First-principles data

At the r2SCAN+rVV10 level, the (21-30)-plane 180° domain wall of wz-BN (an IDB* broken by a kink at every 2.5 cells, which steps forward by shifting these kinks along, with both directions across the polar axis strained by +4%) shows an avg. B bond length, mid-domain of 1.603 Å, a mean bond length d_av of B in the domain-wall layer of 1.598 Å and a mean bond length about B atoms at the energy maximum along the wall-migration path of 1.594 Å.
According to r2SCAN+rVV10, rutile TiO2 with 1 B for Ti and 1 F for O in 8 formula units (lowest arrangement found, stress-free, space group P1) (remark: not checked against measurements) has a mean boron–ligand distance of 1.389 Å, a minimum first-shell bond length R_min of B of 1.369 Å, a B effective coordination number of 3, a max. B displacement from ideal site of 1.12 Å, a mean titanium–ligand distance of 1.936 Å and a minimum first-shell bond length R_min of Ti of 1.780 Å.